Simulation summary

Within r2SCAN+D4, cubic SeBr4 (#217) is found to have a net magnetization of 0.00 μB per atom.

orthorhombic Zn3Rb2S4 (#72) was studied in r2SCAN+rVV10, where its net magnetization equals 0.00 μB per atom.

hexagonal AuLuGe (#186) was studied in GGA-PBE, where its net magnetization equals 0.00 μB per atom.

Within r²SCAN, rhombohedral Na2N4OC (#160) is found to have a net magnetization of 0.00 μB per atom.

Within r2SCAN+rVV10, monoclinic Pb2Na2S3 (#15) is found to have a net magnetization of 0.00 μB per atom.

cubic AlAg3O4 (#218) was studied in r²SCAN, where its net magnetization equals 0.25 μB per atom.

Within HSE06, rhombohedral NaK3O2 (#166) is found to have a net magnetization of 0.00 μB per atom.

KLa2NbO6 (P-31m) was studied in r²SCAN, where its net magnetization equals 0.00 μB per atom.

Within r2SCAN+U, monoclinic Mn2Cd3O5 (#12) is found to have a net magnetization of 0.00 μB per atom.

Within r2SCAN+U, monoclinic UCa3O6 (#14) is found to have a net magnetization of 0.00 μB per atom.

Within r²SCAN, tetragonal Zn2Ca7N10 (#139) is found to have a net magnetization of 0.10 μB per atom.

AgAuSe (Fddd) was studied in r2SCAN+rVV10, where its net magnetization equals 0.00 μB per atom.

NaCaBiO3 (P31) was studied in r2SCAN+rVV10, where its net magnetization equals 0.00 μB per atom.

orthorhombic ScYGe (#63) was studied in r²SCAN, where its net magnetization equals 0.00 μB per atom.

Within r2SCAN+rVV10, trigonal Sn2BO3I (#150) is found to have a net magnetization of 0.00 μB per atom.

Within GGA-PBE, orthorhombic ZrGa2F6 (#58) is found to have a net magnetization of 0.00 μB per atom.